Simulation summary

Ca3MgTe4 in R-3m by DFT-r2SCAN -> magnetization M 0.0 μB/atom
YGa2 in P6/mmm by DFT-r2SCAN -> modulus of elasticity in shear 63 GPa, Young's modulus 151 GPa
SmRhGe3 in I4mm, double counting: fixed, bands: pbesol, kelvin: 600 by PBEsol+DMFT at 600 K with a fixed double counting, paramagnetic (remark: 4f levels left out; 4f moments left out) -> paramagnetic DMFT band gap 0.0 eV, mass renormalisation factor within DMFT 1.03, DMFT electronic specific heat coefficient per formula unit 3.8 mJ/(mol K²), long-lived local magnetic moment (DMFT) 0.02 μ_B, instantaneous on-site magnetic moment m_inst (DMFT) 1.167 μ_B
Zn4MnTe4Se in I-4 by r2SCAN+rVV10 -> calculated band gap 1.9 eV
Ti4MnRu3 in P4/mmm by r2SCAN+DMFT at 600 K with a fixed double counting, paramagnetic -> paramagnetic DMFT band gap 0.0 eV
Hf6Zn7 in R-3m by DFT-r2SCAN -> magnetization M 0.0 μB/atom
Fe21Al2B6 in Fm-3m, (100) surface by DFT-r2SCAN -> γ_surf 2.5 J/m^2
(112) LaNiGe3 surface in I4mm, no spin by DFT-r2SCAN -> γ_surf 0.9 J/m^2
Ba3NiO4 in Pnnm by DFT-HSE06 -> magnetization M 0.2 μB/atom
elpasolite Cs2LiYCl6 in Fm-3m, (100) surface by r2SCAN+rVV10 -> γ_surf 0.3 J/m^2
Mg6Se5S in C2/m by r2SCAN+rVV10 -> mean atomic volume 20 Å3/atom
La3PN5 in P-1 by DFT-HSE06 -> calculated smallest valence-to-conduction band separation at the same k-point 1.45 eV, calculated band gap including spin-orbit coupling 1.41 eV
NbZn6 in Fm-3m by DFT-r2SCAN -> mean atomic volume 17 Å3/atom
RbSeS4 in P-1 by r2SCAN+rVV10 -> bulk modulus K 14 GPa
(130) magnesium orthosilicate surface in Cmc21 by DFT-r2SCAN -> VBM depth below vacuum 5.6 eV
Si2Se in Cmcm, (010) surface by DFT-r2SCAN -> VBM depth below vacuum 4.9 eV